Within PBE, pyrophyllite dehydroxylate (Al2Si4O11) (P-1) is found to have a formation energy of -2.82 eV/atom.
Within a learned potential, on a structure that the potential relaxed and DFT didn't, Li9Ge2 (P-1) is found to have a volume by a learned potential, on a structure that it relaxed and DFT didn't of 16.19 Å³ per atom, a formation energy by a learned potential, on a structure that it relaxed and DFT didn't of -0.259 eV per atom and an energy above rivals by a learned potential, on a structure that it relaxed and DFT didn't of 47 meV per atom.
Within r²SCAN+rVV10, Li3VS4 (P-43m) is found to have a formation energy of -1.23 eV/atom.
Within r²SCAN+U, CsNiInF6 (Imma) is found to have a largest atomic moment of 1.74 μB, a magnetisation of 0.00 T and a lead of parallel spins over the best other order of -14 meV per magnetic atom.
Within r²SCAN+rVV10, Ra2BaBr6 (P-62m) is found to have a volume of 34.9 Å³/atom.
Within r2SCAN, Y2Co3Ge5 (Ibam) is found to have a magnetic moment of 0.09 μB/atom.
IrTe6Cl3 (R-3c) was studied in HSE06, where its calculated least direct gap equals 0.83 eV.
Within PBE, MoNiP (P-62m) is found to have a formation energy of -0.58 eV/atom.
UPd2Ga3 (P6/mmm) was studied in r2SCAN, where its volume equals 17.6 Å³/atom.
Sr2Mg(BO3)2 (C2/m) was studied in r2SCAN, where its density equals 4.23 g/cm³, its energy above competing phases equals -27 meV/atom and its cohesive energy equals 6.21 eV/atom.
BaPtH6 (R-3m) was studied in r2SCAN, where its formation energy equals -0.47 eV/atom.
Within r²SCAN+rVV10, Zr2Br3Cl (P-6m2) is found to have a density of 5.27 g/cm³, an energy above competing phases of 7 meV/atom and a cohesive energy of 4.59 eV/atom.
Tl5S2Br (I4/mcm) was studied in r²SCAN+rVV10, where its magnetic moment equals 0.00 μB/atom.
Within PBE, orthorhombic strontium tin oxide (Pnma) is found to have a density of 6.15 g/cm³, an energy above competing phases of -10 meV/atom and a cohesive energy of 5.03 eV/atom. Measurements on it find a density of 6.56 g/cm³ (orthorhombic, powder, X-ray density).
Ni2Pd5Pt5Si6 (Amm2) was studied in PBE, where its shear modulus equals 57.1 GPa and its Young's modulus equals 156 GPa.
KAg2F4 (I4/mmm) was studied in r2SCAN, where its density equals 4.64 g/cm³, its energy above competing phases equals 65 meV/atom, its cohesive energy equals 3.17 eV/atom and its states at Fermi level equals 0.18 per eV per atom.